Computed values

At the r2SCAN level, the point defect Ce_Ga in ordered Ga0.75Al0.25P (No. 215) (an ordered alloy) shows a Bader charge of the Ce atom in charge state +1 of 1.70 e and a Bader charge of the Ce atom in charge state 0 of 1.64 e.